[r2SCAN+SOC] Ru₃Ga₂B₂ (Cmmm), +2.4% uniaxial strain along [001]: electronic DOS in a window of about ±0.2 eV centered on the Fermi energy = 0.501 states/eV per atom
[DFT-PBEsol] Ba₃As₂Si₂ (Immm): electronic DOS in a window of about ±0.2 eV centered on the Fermi energy = 0.599 states/eV per atom
[r2SCAN+SOC] Y3SiN (Pm-3m) (remark: doubtful): electronic DOS in a window of about ±0.2 eV centered on the Fermi energy = 0.531 states/eV per atom
[DFT-HSE06] FeCo₃Ni (P2₁/m): electronic DOS in a window of about ±0.2 eV centered on the Fermi energy = 0.381 states/eV per atom, degree of spin polarisation around EF = -51.61 %, largest single-site spin moment (m_max) = 3.216 μB